Simulation summary

compound & system & functional & remark & result \\
\hline
α-cristobalite SiO2(101) with 4.9 single silanols per nm² & reaction O-SiMe3* + ZrCl4 → O-ZrCl3* + SiMe3Cl (inhibitor's displacement; following O-H* + SiMe3(NMe2) → O-SiMe3* + HNMe2; the grafted Si is bonded to one O of the surface), 1.63 nm² cell & HSE06-D3(BJ)//r2SCAN+rVV10 & not checked against measurements & adsorption energy before reaction (negative if bound) -1.17 eV; reaction energy (from the separated reactants to the separated products) -0.34 eV; reaction energy (from the separated reactants to the adsorbed products, before desorption) -0.86 eV; desorption energy of the gaseous product 0.51 eV \\
Si(100)-(2×1):F with one F on each dimer atom & etch step F2(g) → F (on a further Si and a further Si) + F (on a further Si), with the surface's Si-Si parted (the first reaction of F2 near the Si-Si back bond of (*Si)SiF3; once the site has reacted with 2 F2; Ge in place of one of the site's Si neighbours), 1.18 nm² cell & HSE06-D3(BJ)//r2SCAN+rVV10 & not checked against measurements & adsorption energy before reaction (negative if bound) -0.05 eV \\